Relaxed structures from a DFT study of the gas-phase reaction Ru(C6H6) + C6H5OH → RuH(OC6H5)(C6H6); second reactant: a molecular model of a phenolic hydroxyl, surface modeled: an oxidised carbon mask, or a resist

They can include metastable forms and fragments. Learned potentials proposed many of the starting structures.

A free molecule (12 C, 12 H, 1 O and 1 Ru atoms, singlet), relaxed in ωB97X-D3(BJ):
26
pbc="F F F"
Ru 0.492 -0.201 -0.963
C 1.621 -2.011 -1.33
H 2.532 -2.086 -1.926
C 1.709 -1.687 0.049
H 2.679 -1.53 0.521
C 0.503 -1.472 0.782
H 0.559 -1.121 1.814
C -0.772 -1.704 0.193
H -1.682 -1.532 0.768
C -0.834 -1.953 -1.193
H -1.803 -1.97 -1.696
C 0.357 -2.114 -1.971
H 0.295 -2.284 -3.046
H 1.614 0.523 -1.819
O -0.78 1.241 -1.845
C -0.728 1.568 -0.582
C -1.88 1.488 0.29
H -2.851 1.3 -0.176
C -1.738 1.645 1.64
H -2.619 1.59 2.288
C -0.454 1.873 2.228
H -0.368 1.988 3.312
C 0.646 2.008 1.424
H 1.618 2.261 1.862
C 0.553 1.873 -0.001
H 1.332 2.309 -0.625
